formula	symmetry	method	remark	result
Ba2H2Br3Cl	Pm	DFT (PBEsol)	-	formation energy from the elements -1.84 eV atom⁻¹
monoclinic KRbCs$_2$Cl$_2$F$_2$	P2/m, monoclinic	HSE06 hybrid DFT	-	computed bandgap energy 6.51 eV
Er3InN	Pm-3m	r2SCAN meta-GGA	-	net magnetic moment μ 1.68 μ_B/atom
cubic TaMoZn$_4$ intermetallic	F-43m, cubic	HSE06 hybrid DFT	doubtful: it includes the strain energy of another functional's geometry	formation energy from the elements -0.07 eV atom⁻¹